Crystal & Space group & Theory & Real relative permittivity (n² − k²) at 633 nm & Imaginary part of the relative permittivity at 633 nm \\
\hline
CeTl2Sn & P4/mmm & r²SCAN & -14 & 21 \\
Mg2TiRh3 & P4/mmm & r²SCAN & -1.8 & 16 \\